DFT results

crystal, space group, system, method, remark, result
yttrium nickel sulfide Y5NiS4, I4/m, (001) face, DFT (r2SCAN), "on (001), with the saddle 0.35 eV below the gas", dissociative adsorption barrier of gas-phase NH3 (r2SCAN) 0.00 eV
LaMgNi2Sn2, P-3m1, (0001) surface, DFT (r2SCAN), "on (0001), with the saddle 0.28 eV below the gas", dissociative adsorption barrier of gas-phase NH3 (r2SCAN) 0.00 eV
niobium nickel silicide NbNiSi, Pnma, (210) face, DFT (r2SCAN), "on (210), with the saddle 0.14 eV below the gas", dissociative adsorption barrier of gas-phase NH3 (r2SCAN) 0.00 eV
MgCoSi2, Cmcm, (010) surface, DFT (r2SCAN), "on (010), with the saddle 0.17 eV below the gas", dissociative adsorption barrier of gas-phase NH3 (r2SCAN) 0.00 eV
MnP-type CoP, -, (010) face, DFT (r2SCAN), "on (010), nearest to P", "dissociative adsorption barrier of gas-phase NH3 (r2SCAN) 0.13 eV; energy barrier for NH3 dissociation from the molecularly adsorbed state (r²SCAN) 0.92 eV; transition-state energy E_TS for dissociative adsorption of NH3 (r²SCAN) 0.13 eV; energy of dissociatively adsorbed NH3 with adjacent fragments, using the r²SCAN functional -0.55 eV"
intermetallic HoCo2Ga3, Cmcm, (100) face, DFT (r2SCAN), "on the HoGa side of (100), with the saddle 0.38 eV below the gas", dissociative adsorption barrier of gas-phase NH3 (r2SCAN) 0.00 eV
terbium indium sulfide Tb3InS, Pnma, (103) face, DFT (r2SCAN), "on (103), with the saddle 0.48 eV below the gas", dissociative adsorption barrier of gas-phase NH3 (r2SCAN) 0.00 eV
Ti8CN3, Cmmm, (010) face, DFT (r2SCAN), "on (010), with the saddle 0.85 eV below the gas", dissociative adsorption barrier of gas-phase NH3 (r2SCAN) 0.00 eV
tantalum chromium cobalt carbide Ta6Cr3Co3C2, Imm2, (101) face, DFT (r2SCAN), "on the TaCo side of (101), with the saddle 0.69 eV below the gas", dissociative adsorption barrier of gas-phase NH3 (r2SCAN) 0.00 eV
calcium aluminum oxide Ca3AlO, Pm-3m, (100) face, DFT (r2SCAN), "on the Ca2O side of (100), with the saddle 0.05 eV below the gas", dissociative adsorption barrier of gas-phase NH3 (r2SCAN) 0.00 eV
Pb2CdO2Br2, C2/m, (010) face, DFT (r2SCAN), on (010), dissociative adsorption barrier of gas-phase NH3 (r2SCAN) 0.00 eV
CsCl-type TiCo, -, (110) face, DFT (r2SCAN), "on (110), with the saddle 0.29 eV below the gas", dissociative adsorption barrier of gas-phase NH3 (r2SCAN) 0.00 eV
titanium niobium boride TiNbB3, Cmcm, (010) face, DFT (r2SCAN), "on (010), with the saddle 0.73 eV below the gas", dissociative adsorption barrier of gas-phase NH3 (r2SCAN) 0.00 eV
hafnium niobium nitride Hf4NbN4, I4/m, (001) face, DFT (r2SCAN), "on (001), with the saddle 0.10 eV below the gas", dissociative adsorption barrier of gas-phase NH3 (r2SCAN) 0.00 eV
Dy2Mn12P7, P-6, (10-10) surface, DFT (r2SCAN), "on the Mn2P side of (10−10), with the saddle 0.35 eV below the gas", dissociative adsorption barrier of gas-phase NH3 (r2SCAN) 0.00 eV
yttrium iron germanide Y3FeGe3, C2/m, (20-1) face, DFT (r2SCAN), "on (20−1), with the saddle 0.20 eV below the gas", dissociative adsorption barrier of gas-phase NH3 (r2SCAN) 0.00 eV
Zr3Cu4Ge2, P-62m, (11-21) surface, DFT (r2SCAN), "on the Cu side of (11−21), with the saddle 0.61 eV below the gas", dissociative adsorption barrier of gas-phase NH3 (r2SCAN) 0.00 eV
intermetallic Li2Sr3Sn5, Cmcm, (010) face, DFT (r2SCAN), "on (010), N next to Sr, H to Sn and Sr", "dissociative adsorption barrier of gas-phase NH3 (r2SCAN) 0.48 eV; energy barrier for NH3 dissociation from the molecularly adsorbed state (r²SCAN) 1.10 eV; transition-state energy E_TS for dissociative adsorption of NH3 (r²SCAN) 0.476 eV; energy of dissociatively adsorbed NH3 with adjacent fragments, using the r²SCAN functional -0.34 eV"
intermetallic HfMn2, P63/mmc, (10-10) face, DFT (r2SCAN), "on the Mn side of (10−10), with the saddle 0.25 eV below the gas", dissociative adsorption barrier of gas-phase NH3 (r2SCAN) 0.00 eV
intermetallic ScIn2, Cmmm, (010) face, DFT (r2SCAN), "on (010), N next to Sc, H to In and Sc", dissociative adsorption barrier of gas-phase NH3 (r2SCAN) 0.28 eV; energy barrier for NH3 dissociation from the molecularly adsorbed state (r²SCAN) 1.39 eV; transition-state energy E_TS for dissociative adsorption of NH3 (r²SCAN) 0.278 eV
TiV2N, P4/nmm, (110) surface, DFT (r2SCAN), "on (110), with the saddle 0.43 eV below the gas", dissociative adsorption barrier of gas-phase NH3 (r2SCAN) 0.00 eV
Au2AsP2, C2/m, (010) face, DFT (r2SCAN), "on (010), with the saddle 0.15 eV below the gas", dissociative adsorption barrier of gas-phase NH3 (r2SCAN) 0.00 eV
molybdenum iron silicide Mo2Fe3Si, P63/mmc, (11-20) face, DFT (r2SCAN), "on (11−20), with the saddle 0.09 eV below the gas", dissociative adsorption barrier of gas-phase NH3 (r2SCAN) 0.00 eV
intermetallic LaMgGa, P-62m, (11-21) face, DFT (r2SCAN), "on the LaGa side of (11−21), with the saddle 0.15 eV below the gas", dissociative adsorption barrier of gas-phase NH3 (r2SCAN) 0.00 eV